Relaxed structures from a DFT study of the etch step (*N)SiF3 + HF(g) → *NH + SiF4(g) (HF breaking the last Si-N back bond, with a neighbouring group of the surface as the proton's relay; once the site has reacted with 2 HF) on β-Si3N4(0001) with 6.0 OH and 6.0 NH per nm²

They can include metastable forms, forms that only their symmetry keeps from distorting, and reference structures, such as a clean host or a free molecule. Many lattices were held, and may come from another functional. Learned potentials proposed many of the starting structures, and made any amorphous part.

A slab (4 F, 38 H, 60 N, 8 O and 45 Si atoms), relaxed in r2SCAN+rVV10 with the first 60 atoms held:
155
Lattice="13.1581 0 0 -6.5791 11.3953 0 0 0 25" pbc="T T F"
H 10.907 0.976 6
H 6.859 1.361 6
H 1.971 1.461 6
H 4.328 4.775 6
H 0.28 5.159 6
H 8.55 5.26 6
H -2.251 8.573 6
H 6.859 8.958 6
H 1.971 9.058 6
H 4.546 1.866 6.36
H -0.657 2.727 6.36
H 9.269 3.005 6.359
H -2.033 5.664 6.36
H 5.922 6.525 6.36
H 2.689 6.803 6.359
H 4.546 9.463 6.36
H -0.657 10.323 6.36
H -3.89 10.602 6.359
N 8.772 0 7.197
Si 10.487 0.212 7.197
Si 7.731 1.379 7.197
Si 1.52 2.207 7.197
N -0.203 2.392 7.197
N 4.609 2.426 7.197
N 8.752 2.779 7.197
N 2.193 3.798 7.197
Si 3.908 4.011 7.197
Si 1.152 5.177 7.197
Si 8.099 6.006 7.197
N -1.97 6.225 7.197
N 6.376 6.191 7.197
N 2.173 6.577 7.197
N -4.386 7.597 7.197
Si -2.672 7.809 7.197
Si 7.731 8.975 7.197
Si 1.52 9.804 7.197
N -0.203 9.989 7.197
N 4.609 10.023 7.197
N -4.406 10.375 7.197
N 4.386 0 8.649
N 10.985 1.02 8.649
N 1.97 1.372 8.649
N 6.783 1.406 8.649
Si 5.059 1.591 8.649
Si -1.152 2.42 8.649
Si 9.251 3.586 8.649
N -2.193 3.799 8.649
N 4.406 4.818 8.649
N 0.203 5.205 8.649
N 8.549 5.171 8.649
Si -1.52 5.389 8.649
Si 5.427 6.218 8.649
Si 2.672 7.384 8.649
N 4.386 7.597 8.649
N -2.173 8.617 8.649
N 1.97 8.969 8.649
N 6.782 9.003 8.649
Si 5.059 9.188 8.649
Si -1.152 10.017 8.649
Si -3.908 11.183 8.649
N 8.771 -0.001 10.104
Si 10.487 0.204 10.095
Si 7.734 1.384 10.098
Si 1.499 2.213 10.094
N -0.225 2.409 10.099
N 4.632 2.422 10.097
N 8.756 2.792 10.103
Si 3.914 3.997 10.106
Si 1.159 5.19 10.114
Si 8.092 6.005 10.099
N -1.947 6.208 10.104
N 6.361 6.184 10.098
N 2.186 6.59 10.094
N -4.381 7.59 10.119
Si -2.658 7.793 10.099
Si 7.746 8.981 10.092
Si 1.503 9.811 10.09
N -0.22 9.983 10.098
N 4.619 10.016 10.093
N -4.38 10.367 10.092
N 2.196 3.803 10.168
N 2.008 1.336 11.446
N 10.975 1.007 11.547
N 6.789 1.375 11.54
Si 5.409 6.229 11.544
Si 2.674 7.42 11.54
N -2.163 8.59 11.55
N 1.946 8.978 11.537
N 6.804 9.013 11.541
Si 5.074 1.574 11.552
Si -1.165 2.411 11.568
Si 9.238 3.594 11.572
N 4.391 4.819 11.57
N 0.24 5.215 11.587
N 8.536 5.183 11.558
Si -1.493 5.378 11.569
N 4.393 7.619 11.644
Si 5.088 9.206 11.555
Si -1.156 9.994 11.567
Si -3.895 11.179 11.555
N -2.196 3.803 11.661
N -2.177 11.378 11.664
H 2.14 1.93 12.256
N 4.526 2.454 12.915
N 8.685 2.737 12.938
N 2.216 6.546 12.934
Si 10.448 0.239 13.002
Si 7.705 1.355 13.015
N -0.188 2.393 12.973
Si 8.124 6.037 12.994
N -2.032 6.249 12.958
N 6.413 6.26 12.963
Si -2.695 7.838 13.018
Si 7.733 8.99 13.011
Si 1.536 9.806 13.006
N -0.167 9.98 12.98
N 4.571 10.063 12.955
N -4.438 10.362 12.952
H 0.277 1.499 13.104
Si 3.951 4.043 13.054
Si 1.147 5.213 13.081
N -4.395 7.618 13.143
N 2.178 11.385 13.111
N 2.268 3.956 13.545
H -2.476 5.612 13.62
H 2.97 6.51 13.615
H 6.151 7.054 13.556
H 4.117 9.433 13.619
H 4.484 1.866 13.741
H -0.482 10.683 13.65
H -0.764 2.549 13.796
H 9.032 3.116 13.811
H -3.882 10.541 13.781
H 5.502 5.307 13.935
H -0.621 5.927 14.128
O 10.946 1.061 14.338
O 6.756 1.251 14.332
O 4.693 4.836 14.304
O 8.634 5.153 14.29
H 1.851 8.054 14.293
O -2.225 8.649 14.349
O 6.744 8.909 14.314
H -1.307 8.958 14.279
O 2.081 8.996 14.32
H 6.045 9.584 14.267
O 0.157 5.381 14.353
F 2.116 1.402 14.49
H 6.496 2.053 14.828
Si 1.969 2.938 14.87
H 10.378 0.927 15.103
H 8.568 5.606 15.137
H 5.433 3.932 15.315
F 0.62 3.066 15.655
F 6.052 3.358 15.797
F 3.123 3.135 15.935

A slab (4 F, 38 H, 60 N, 8 O and 45 Si atoms), relaxed in r2SCAN+rVV10 with the first 60 atoms held:
155
Lattice="13.1581 0 0 -6.5791 11.3953 0 0 0 25" pbc="T T F"
H 10.907 0.976 6
H 6.859 1.361 6
H 1.971 1.461 6
H 4.328 4.775 6
H 0.28 5.159 6
H 8.55 5.26 6
H -2.251 8.573 6
H 6.859 8.958 6
H 1.971 9.058 6
H 4.546 1.866 6.36
H -0.657 2.727 6.36
H 9.269 3.005 6.359
H -2.033 5.664 6.36
H 5.922 6.525 6.36
H 2.689 6.803 6.359
H 4.546 9.463 6.36
H -0.657 10.323 6.36
H -3.89 10.602 6.359
N 8.772 0 7.197
Si 10.487 0.212 7.197
Si 7.731 1.379 7.197
Si 1.52 2.207 7.197
N -0.203 2.392 7.197
N 4.609 2.426 7.197
N 8.752 2.779 7.197
N 2.193 3.798 7.197
Si 3.908 4.011 7.197
Si 1.152 5.177 7.197
Si 8.099 6.006 7.197
N -1.97 6.225 7.197
N 6.376 6.191 7.197
N 2.173 6.577 7.197
N -4.386 7.597 7.197
Si -2.672 7.809 7.197
Si 7.731 8.975 7.197
Si 1.52 9.804 7.197
N -0.203 9.989 7.197
N 4.609 10.023 7.197
N -4.406 10.375 7.197
N 4.386 0 8.649
N 10.985 1.02 8.649
N 1.97 1.372 8.649
N 6.783 1.406 8.649
Si 5.059 1.591 8.649
Si -1.152 2.42 8.649
Si 9.251 3.586 8.649
N -2.193 3.799 8.649
N 4.406 4.818 8.649
N 0.203 5.205 8.649
N 8.549 5.171 8.649
Si -1.52 5.389 8.649
Si 5.427 6.218 8.649
Si 2.672 7.384 8.649
N 4.386 7.597 8.649
N -2.173 8.617 8.649
N 1.97 8.969 8.649
N 6.782 9.003 8.649
Si 5.059 9.188 8.649
Si -1.152 10.017 8.649
Si -3.908 11.183 8.649
N 8.771 0.006 10.11
Si 10.488 0.202 10.095
Si 7.741 1.395 10.094
Si 1.508 2.21 10.091
N -0.218 2.403 10.099
N 4.633 2.418 10.097
N 8.769 2.793 10.099
Si 3.922 3.995 10.107
Si 1.161 5.182 10.107
Si 8.081 6.004 10.097
N -1.938 6.212 10.107
N 6.353 6.187 10.098
N 2.174 6.591 10.099
N 8.771 7.586 10.108
Si -2.666 7.796 10.1
Si 7.742 8.979 10.094
Si 1.507 9.812 10.094
N -0.217 9.986 10.101
N 4.614 10.013 10.096
N -4.386 10.371 10.091
N 2.202 3.799 10.167
N 2.022 1.336 11.448
N 10.985 1.008 11.549
N 6.799 1.432 11.544
Si 5.08 1.574 11.55
N 8.52 5.172 11.544
N -2.194 8.611 11.542
N 1.973 8.994 11.54
N 6.795 9.015 11.538
Si -1.158 2.419 11.562
Si 9.248 3.611 11.561
N 4.405 4.803 11.569
N 0.237 5.158 11.579
Si -1.495 5.393 11.581
Si 5.414 6.223 11.56
Si 2.656 7.414 11.553
Si 5.081 9.189 11.555
Si -1.153 9.982 11.573
Si -3.887 11.166 11.555
N -2.19 3.804 11.672
N 4.379 7.605 11.657
N -2.168 11.381 11.675
H 2.231 1.958 12.22
N 4.545 2.448 12.938
N 6.427 6.248 12.949
N -2.014 6.289 12.933
N 2.153 6.524 12.924
N -4.434 10.345 12.946
Si 10.455 0.219 12.987
Si 7.721 1.356 13.005
H 0.388 1.543 12.99
N -0.184 2.386 12.982
N 8.744 2.739 12.962
Si 1.163 5.155 13.037
Si 8.135 6.031 13.006
Si -2.699 7.847 13.02
Si 7.728 8.972 13.009
Si 1.541 9.806 13.012
N -0.144 9.957 12.953
N 4.569 10.05 12.964
N 8.765 0.003 13.111
Si 3.985 4.064 13.072
N 8.761 7.612 13.118
N 2.282 3.899 13.526
H 9.514 2.669 13.626
H 6.134 6.98 13.6
H 4.124 9.417 13.63
H 4.24 1.791 13.65
H -2.201 5.706 13.741
H 2.791 6.648 13.705
H -0.799 2.316 13.789
H -0.578 10.408 13.752
H -3.856 10.487 13.768
H 5.486 5.241 14.126
H 8.416 4.241 14.217
O 10.922 1.09 14.321
O 6.788 1.331 14.348
O 4.604 4.868 14.339
O 8.604 5.189 14.323
O 0.152 5.353 14.349
O 6.745 8.917 14.316
O 2.126 9.04 14.332
H 6.05 9.593 14.26
H 6.147 2.052 14.386
O -2.277 8.683 14.353
F 2.049 1.336 14.5
H -1.409 8.462 14.723
Si 2.034 2.88 14.845
H 1.511 8.414 14.751
H 0.045 4.608 14.956
H 0.07 6.673 14.964
H 10.441 0.836 15.117
F 0.08 7.574 15.371
F 0.691 3.134 15.661
F 3.184 3.001 15.913

A slab (38 H, 60 N, 8 O and 44 Si atoms), relaxed in r2SCAN+rVV10 with the first 60 atoms held:
150
Lattice="13.1581 0 0 -6.5791 11.3953 0 0 0 25" pbc="T T F"
H 10.907 0.976 6
H 6.859 1.361 6
H 1.971 1.461 6
H 4.328 4.775 6
H 0.28 5.159 6
H 8.55 5.26 6
H -2.251 8.573 6
H 6.859 8.958 6
H 1.971 9.058 6
H 4.546 1.866 6.36
H -0.657 2.727 6.36
H 9.269 3.005 6.359
H -2.033 5.664 6.36
H 5.922 6.525 6.36
H 2.689 6.803 6.359
H 4.546 9.463 6.36
H -0.657 10.323 6.36
H -3.89 10.602 6.359
N 8.772 0 7.197
Si 10.487 0.212 7.197
Si 7.731 1.379 7.197
Si 1.52 2.207 7.197
N -0.203 2.392 7.197
N 4.609 2.426 7.197
N 8.752 2.779 7.197
N 2.193 3.798 7.197
Si 3.908 4.011 7.197
Si 1.152 5.177 7.197
Si 8.099 6.006 7.197
N -1.97 6.225 7.197
N 6.376 6.191 7.197
N 2.173 6.577 7.197
N -4.386 7.597 7.197
Si -2.672 7.809 7.197
Si 7.731 8.975 7.197
Si 1.52 9.804 7.197
N -0.203 9.989 7.197
N 4.609 10.023 7.197
N -4.406 10.375 7.197
N 4.386 0 8.649
N 10.985 1.02 8.649
N 1.97 1.372 8.649
N 6.783 1.406 8.649
Si 5.059 1.591 8.649
Si -1.152 2.42 8.649
Si 9.251 3.586 8.649
N -2.193 3.799 8.649
N 4.406 4.818 8.649
N 0.203 5.205 8.649
N 8.549 5.171 8.649
Si -1.52 5.389 8.649
Si 5.427 6.218 8.649
Si 2.672 7.384 8.649
N 4.386 7.597 8.649
N -2.173 8.617 8.649
N 1.97 8.969 8.649
N 6.782 9.003 8.649
Si 5.059 9.188 8.649
Si -1.152 10.017 8.649
Si -3.908 11.183 8.649
N 8.77 0.004 10.121
Si 10.49 0.201 10.097
Si 7.738 1.396 10.096
Si 1.502 2.217 10.089
N -0.225 2.401 10.1
N 4.627 2.415 10.097
N 8.768 2.793 10.101
N 2.195 3.804 10.143
Si 3.915 3.998 10.109
Si 1.159 5.191 10.111
Si 8.084 6.005 10.096
N -1.96 6.205 10.102
N 6.359 6.192 10.098
N 2.187 6.592 10.099
N 8.774 7.59 10.12
Si -2.664 7.792 10.098
Si 7.744 8.98 10.095
Si 1.506 9.809 10.093
N -0.217 9.99 10.098
N 4.615 10.01 10.099
N -4.377 10.364 10.091
N 2.007 1.328 11.439
N 6.794 1.435 11.548
N 8.528 5.176 11.548
N -2.159 8.586 11.549
N 1.951 8.98 11.543
N 6.806 9.029 11.548
N 10.985 0.998 11.555
Si 5.068 1.574 11.553
Si -1.152 2.406 11.574
Si 9.255 3.609 11.559
N 4.424 4.79 11.57
N 0.227 5.232 11.569
Si -1.494 5.387 11.57
Si 5.418 6.208 11.561
Si 2.67 7.409 11.555
Si 5.088 9.187 11.558
Si -1.154 9.987 11.564
Si -3.894 11.171 11.553
N -2.183 3.799 11.67
N 4.392 7.602 11.654
N -2.174 11.375 11.669
H 2.089 1.945 12.238
Si 10.46 0.217 13.001
Si 7.726 1.363 13.005
N -0.169 2.381 12.974
N 4.526 2.416 12.961
N 8.762 2.733 12.963
Si 8.128 6.035 13.007
N -2.028 6.246 12.966
N 6.429 6.245 12.954
N 2.184 6.557 12.963
Si -2.688 7.83 13.022
Si 7.736 8.982 13.022
Si 1.538 9.806 13.01
N -0.161 9.995 12.973
N 4.566 10.043 12.966
N -4.426 10.37 12.973
Si 3.939 4.033 13.063
Si 1.139 5.188 13.059
N -4.384 7.617 13.147
N 2.182 11.393 13.142
H 0.211 1.466 13.195
N 2.26 3.934 13.324
H 4.069 1.776 13.604
H 9.542 2.647 13.615
H -2.49 5.623 13.63
H 2.961 6.457 13.617
H 6.123 6.962 13.615
H 4.098 9.411 13.618
H -0.473 10.709 13.633
H 1.857 3.109 13.745
H -3.744 10.392 13.728
H -0.649 2.73 13.796
H 6.017 1.97 14.227
H 8.447 4.239 14.209
H 5.451 5.177 14.171
H -0.609 5.806 14.213
H 1.9 8.039 14.245
H 6.03 9.574 14.246
O 10.933 1.085 14.325
O 6.752 1.338 14.318
O 4.55 4.844 14.34
O 0.146 5.209 14.348
O 8.633 5.189 14.311
O -2.218 8.682 14.332
O 6.746 8.921 14.321
H -1.295 8.975 14.257
O 2.08 8.993 14.321
H 10.459 0.827 15.124

A slab (38 H, 60 N, 8 O and 44 Si atoms), relaxed in r2SCAN+rVV10 with the first 60 atoms held:
150
Lattice="13.1581 0 0 -6.5791 11.3953 0 0 0 25" pbc="T T F"
H 10.907 0.976 6
H 6.859 1.361 6
H 1.971 1.461 6
H 4.328 4.775 6
H 0.28 5.159 6
H 8.55 5.26 6
H -2.251 8.573 6
H 6.859 8.958 6
H 1.971 9.058 6
H 4.546 1.866 6.36
H -0.657 2.727 6.36
H 9.269 3.005 6.359
H -2.033 5.664 6.36
H 5.922 6.525 6.36
H 2.689 6.803 6.359
H 4.546 9.463 6.36
H -0.657 10.323 6.36
H -3.89 10.602 6.359
N 8.772 0 7.197
Si 10.487 0.212 7.197
Si 7.731 1.379 7.197
Si 1.52 2.207 7.197
N -0.203 2.392 7.197
N 4.609 2.426 7.197
N 8.752 2.779 7.197
N 2.193 3.798 7.197
Si 3.908 4.011 7.197
Si 1.152 5.177 7.197
Si 8.099 6.006 7.197
N -1.97 6.225 7.197
N 6.376 6.191 7.197
N 2.173 6.577 7.197
N -4.386 7.597 7.197
Si -2.672 7.809 7.197
Si 7.731 8.975 7.197
Si 1.52 9.804 7.197
N -0.203 9.989 7.197
N 4.609 10.023 7.197
N -4.406 10.375 7.197
N 4.386 0 8.649
N 10.985 1.02 8.649
N 1.97 1.372 8.649
N 6.783 1.406 8.649
Si 5.059 1.591 8.649
Si -1.152 2.42 8.649
Si 9.251 3.586 8.649
N -2.193 3.799 8.649
N 4.406 4.818 8.649
N 0.203 5.205 8.649
N 8.549 5.171 8.649
Si -1.52 5.389 8.649
Si 5.427 6.218 8.649
Si 2.672 7.384 8.649
N 4.386 7.597 8.649
N -2.173 8.617 8.649
N 1.97 8.969 8.649
N 6.782 9.003 8.649
Si 5.059 9.188 8.649
Si -1.152 10.017 8.649
Si -3.908 11.183 8.649
N 8.772 0.001 10.116
Si 10.49 0.202 10.099
Si 7.736 1.389 10.095
Si 1.499 2.219 10.088
N -0.227 2.403 10.102
N 4.627 2.415 10.097
N 8.761 2.794 10.103
N 2.195 3.804 10.143
Si 3.915 3.997 10.109
Si 1.16 5.191 10.11
Si 8.089 6.007 10.097
N -1.959 6.209 10.098
N 6.362 6.189 10.099
N 2.19 6.591 10.098
N -4.385 7.594 10.123
Si -2.664 7.794 10.096
Si 7.742 8.983 10.095
Si 1.507 9.809 10.094
N -0.217 9.985 10.097
N 4.616 10.01 10.097
N -4.38 10.367 10.093
N 2.007 1.333 11.44
N 6.787 1.391 11.536
Si 5.07 1.569 11.549
N -2.162 8.592 11.547
N 1.949 8.978 11.543
N 6.803 9.031 11.549
N 10.978 1.004 11.553
Si -1.161 2.409 11.576
Si 9.249 3.603 11.566
N 4.423 4.791 11.57
N 0.228 5.235 11.568
N 8.548 5.191 11.556
Si -1.493 5.387 11.562
Si 5.417 6.208 11.56
Si 2.672 7.409 11.555
Si 5.083 9.194 11.56
Si -1.153 9.992 11.563
Si -3.897 11.177 11.552
N -2.186 3.806 11.663
N 4.395 7.603 11.657
N -2.179 11.374 11.67
H 2.118 1.957 12.23
N 8.701 2.741 12.927
Si 10.451 0.238 13.011
Si 7.717 1.364 13.001
N -0.176 2.384 12.977
N 4.53 2.418 12.953
Si 8.13 6.046 12.991
N 6.431 6.245 12.959
N -2.026 6.254 12.957
N 2.188 6.555 12.961
Si -2.687 7.838 13.015
Si 7.731 8.998 13.02
Si 1.538 9.806 13.011
N -0.166 9.989 12.977
N 4.561 10.056 12.959
N -4.432 10.383 12.976
Si 3.939 4.03 13.062
Si 1.139 5.188 13.059
N 2.173 11.392 13.142
H 0.237 1.475 13.165
N -4.387 7.632 13.155
N 2.259 3.935 13.33
H 4.103 1.776 13.615
H -2.474 5.613 13.611
H 2.966 6.453 13.615
H 6.124 6.978 13.602
H 4.1 9.428 13.619
H -0.471 10.712 13.629
H 1.85 3.105 13.737
H -3.751 10.408 13.731
H -0.694 2.665 13.803
H 9.036 3.12 13.805
H 5.458 5.169 14.15
H -0.605 5.833 14.19
H 1.901 8.031 14.229
H -1.296 8.979 14.249
O 6.755 1.335 14.326
H 6.049 1.999 14.259
O 4.559 4.84 14.338
O 0.145 5.233 14.348
O 8.653 5.174 14.299
O -2.216 8.673 14.336
O 6.743 8.925 14.323
O 2.074 8.985 14.32
H 6.024 9.577 14.252
O 10.952 1.05 14.352
H 10.352 0.931 15.095
H 8.689 5.694 15.108

A slab (38 H, 60 N, 8 O and 44 Si atoms), relaxed in r2SCAN+rVV10 with the first 60 atoms held:
150
Lattice="13.1581 0 0 -6.5791 11.3953 0 0 0 25" pbc="T T F"
H 10.907 0.976 6
H 6.859 1.361 6
H 1.971 1.461 6
H 4.328 4.775 6
H 0.28 5.159 6
H 8.55 5.26 6
H -2.251 8.573 6
H 6.859 8.958 6
H 1.971 9.058 6
H 4.546 1.866 6.36
H -0.657 2.727 6.36
H 9.269 3.005 6.359
H -2.033 5.664 6.36
H 5.922 6.525 6.36
H 2.689 6.803 6.359
H 4.546 9.463 6.36
H -0.657 10.323 6.36
H -3.89 10.602 6.359
N 8.772 0 7.197
Si 10.487 0.212 7.197
Si 7.731 1.379 7.197
Si 1.52 2.207 7.197
N -0.203 2.392 7.197
N 4.609 2.426 7.197
N 8.752 2.779 7.197
N 2.193 3.798 7.197
Si 3.908 4.011 7.197
Si 1.152 5.177 7.197
Si 8.099 6.006 7.197
N -1.97 6.225 7.197
N 6.376 6.191 7.197
N 2.173 6.577 7.197
N -4.386 7.597 7.197
Si -2.672 7.809 7.197
Si 7.731 8.975 7.197
Si 1.52 9.804 7.197
N -0.203 9.989 7.197
N 4.609 10.023 7.197
N -4.406 10.375 7.197
N 4.386 0 8.649
N 10.985 1.02 8.649
N 1.97 1.372 8.649
N 6.783 1.406 8.649
Si 5.059 1.591 8.649
Si -1.152 2.42 8.649
Si 9.251 3.586 8.649
N -2.193 3.799 8.649
N 4.406 4.818 8.649
N 0.203 5.205 8.649
N 8.549 5.171 8.649
Si -1.52 5.389 8.649
Si 5.427 6.218 8.649
Si 2.672 7.384 8.649
N 4.386 7.597 8.649
N -2.173 8.617 8.649
N 1.97 8.969 8.649
N 6.782 9.003 8.649
Si 5.059 9.188 8.649
Si -1.152 10.017 8.649
Si -3.908 11.183 8.649
N 8.766 0.004 10.117
Si 10.485 0.205 10.096
Si 7.737 1.396 10.097
Si 1.501 2.217 10.089
N -0.225 2.403 10.1
N 4.623 2.413 10.096
N 8.765 2.795 10.1
N 2.194 3.803 10.143
Si 3.914 3.997 10.108
Si 1.161 5.193 10.111
Si 8.086 6.003 10.094
N -1.957 6.206 10.102
N 6.362 6.19 10.095
N 2.19 6.593 10.101
N -4.381 7.588 10.122
Si -2.66 7.792 10.098
Si 7.744 8.975 10.096
Si 1.507 9.808 10.096
N -0.217 9.989 10.097
N 4.619 10.015 10.099
N -4.378 10.361 10.091
N 2.002 1.321 11.438
N 10.956 1.022 11.545
N 6.791 1.44 11.547
N 8.534 5.176 11.545
N -2.155 8.587 11.549
N 1.955 8.982 11.546
Si 5.064 1.573 11.552
Si -1.157 2.405 11.571
Si 9.258 3.606 11.558
N 4.425 4.788 11.568
N 0.23 5.232 11.572
Si -1.488 5.387 11.569
Si 5.417 6.208 11.553
Si 2.676 7.415 11.559
N 4.398 7.603 11.65
N 6.808 9.01 11.555
Si 5.085 9.196 11.561
Si -1.147 9.99 11.565
Si -3.895 11.169 11.551
N -2.181 3.803 11.671
N -2.175 11.373 11.67
H 2.052 1.926 12.248
N 6.433 6.24 12.946
N 4.594 10.088 12.927
Si 10.461 0.225 12.998
Si 7.723 1.368 13.006
N -0.174 2.362 12.975
N 4.52 2.414 12.959
N 8.755 2.744 12.968
Si 8.133 6.032 12.999
N -2.02 6.246 12.968
N 2.189 6.561 12.963
Si -2.676 7.829 13.019
Si 7.739 8.98 13.01
Si 1.556 9.808 13.021
N -0.153 10 12.97
N -4.422 10.365 12.977
N 8.759 0.008 13.142
Si 3.936 4.033 13.061
Si 1.144 5.195 13.062
H 0.165 1.433 13.206
N -4.373 7.615 13.155
N 2.258 3.937 13.33
H 4.052 1.775 13.595
H 9.542 2.641 13.61
H -2.484 5.621 13.629
H 2.959 6.477 13.627
H 6.11 6.959 13.592
H -0.461 10.719 13.626
H 1.843 3.101 13.715
H -3.713 10.366 13.707
H -0.651 2.728 13.791
H 4.608 9.55 13.786
H 5.46 5.169 14.146
H 6.001 1.971 14.209
H 8.452 4.239 14.2
H -0.607 5.812 14.208
H -1.293 8.997 14.24
O 10.919 1.093 14.33
O 6.743 1.348 14.315
O 4.56 4.842 14.335
O 8.626 5.192 14.314
H 1.876 8.049 14.272
O -2.212 8.686 14.33
O 6.713 8.914 14.307
O 2.049 9.002 14.348
O 0.149 5.217 14.35
H 10.417 0.841 15.113
H 7.148 8.613 15.112

A slab (38 H, 60 N, 8 O and 44 Si atoms), relaxed in r2SCAN+rVV10 with the first 60 atoms held:
150
Lattice="13.1581 0 0 -6.5791 11.3953 0 0 0 25" pbc="T T F"
H 10.907 0.976 6
H 6.859 1.361 6
H 1.971 1.461 6
H 4.328 4.775 6
H 0.28 5.159 6
H 8.55 5.26 6
H -2.251 8.573 6
H 6.859 8.958 6
H 1.971 9.058 6
H 4.546 1.866 6.36
H -0.657 2.727 6.36
H 9.269 3.005 6.359
H -2.033 5.664 6.36
H 5.922 6.525 6.36
H 2.689 6.803 6.359
H 4.546 9.463 6.36
H -0.657 10.323 6.36
H -3.89 10.602 6.359
N 8.772 0 7.197
Si 10.487 0.212 7.197
Si 7.731 1.379 7.197
Si 1.52 2.207 7.197
N -0.203 2.392 7.197
N 4.609 2.426 7.197
N 8.752 2.779 7.197
N 2.193 3.798 7.197
Si 3.908 4.011 7.197
Si 1.152 5.177 7.197
Si 8.099 6.006 7.197
N -1.97 6.225 7.197
N 6.376 6.191 7.197
N 2.173 6.577 7.197
N -4.386 7.597 7.197
Si -2.672 7.809 7.197
Si 7.731 8.975 7.197
Si 1.52 9.804 7.197
N -0.203 9.989 7.197
N 4.609 10.023 7.197
N -4.406 10.375 7.197
N 4.386 0 8.649
N 10.985 1.02 8.649
N 1.97 1.372 8.649
N 6.783 1.406 8.649
Si 5.059 1.591 8.649
Si -1.152 2.42 8.649
Si 9.251 3.586 8.649
N -2.193 3.799 8.649
N 4.406 4.818 8.649
N 0.203 5.205 8.649
N 8.549 5.171 8.649
Si -1.52 5.389 8.649
Si 5.427 6.218 8.649
Si 2.672 7.384 8.649
N 4.386 7.597 8.649
N -2.173 8.617 8.649
N 1.97 8.969 8.649
N 6.782 9.003 8.649
Si 5.059 9.188 8.649
Si -1.152 10.017 8.649
Si -3.908 11.183 8.649
N 8.769 0.004 10.121
Si 10.489 0.201 10.097
Si 7.74 1.398 10.096
Si 1.507 2.216 10.085
N -0.219 2.397 10.097
N 4.631 2.416 10.098
N 8.77 2.795 10.103
N 2.2 3.802 10.146
Si 3.92 3.999 10.108
Si 1.16 5.186 10.111
Si 8.086 6.003 10.1
N -1.959 6.208 10.103
N 6.359 6.193 10.096
N 2.185 6.59 10.102
N 8.771 7.589 10.116
Si -2.668 7.795 10.097
Si 7.742 8.978 10.095
Si 1.505 9.809 10.094
N -0.218 9.99 10.098
N 4.612 10.009 10.098
N -4.382 10.365 10.089
N 2.023 1.325 11.431
N 6.797 1.435 11.549
N -2.19 8.611 11.539
N 1.951 8.98 11.544
N 6.802 9.032 11.547
Si -3.888 11.162 11.549
N 10.984 1.001 11.554
Si 5.074 1.575 11.552
Si -1.148 2.406 11.567
Si 9.262 3.613 11.564
N 4.428 4.793 11.568
N 0.228 5.212 11.573
N 8.533 5.177 11.551
Si -1.497 5.394 11.576
Si 5.426 6.211 11.561
Si 2.669 7.411 11.557
Si 5.086 9.188 11.558
Si -1.158 9.986 11.562
N -2.174 3.796 11.669
N 4.39 7.601 11.659
N -2.171 11.379 11.672
H 2.225 1.949 12.2
N -2.007 6.286 12.927
Si 10.458 0.22 12.998
Si 7.728 1.366 13.007
N -0.147 2.35 12.965
N 4.527 2.422 12.957
N 8.758 2.736 12.963
Si 1.137 5.189 13.045
Si 8.146 6.032 13.02
N 6.437 6.247 12.951
N 2.178 6.561 12.974
Si -2.688 7.833 13.018
Si 7.734 8.983 13.021
Si 1.534 9.808 13.01
N -0.162 9.994 12.967
N 4.563 10.046 12.966
N -4.432 10.375 12.972
H 0.277 1.434 13.092
Si 3.943 4.037 13.059
N -4.386 7.624 13.146
N 2.181 11.394 13.149
N 2.263 3.941 13.338
H 1.803 3.062 13.54
H 4.095 1.783 13.618
H 9.527 2.676 13.629
H 2.97 6.444 13.609
H 6.137 6.972 13.606
H 4.092 9.415 13.617
H -0.489 10.687 13.64
H -3.743 10.385 13.722
H -0.688 2.555 13.798
H -1.929 5.777 13.801
H 5.437 5.216 14.145
H 6.036 1.991 14.244
H 8.402 4.243 14.236
H 1.898 8.031 14.209
H 6.022 9.577 14.236
O 10.934 1.09 14.325
O 6.756 1.343 14.323
O 4.544 4.863 14.332
O 0.092 5.203 14.318
O 8.588 5.19 14.342
O -2.227 8.681 14.335
H -1.29 8.927 14.288
O 6.74 8.927 14.319
O 2.071 8.986 14.318
H 10.435 0.854 15.115
H 0.494 4.853 15.119
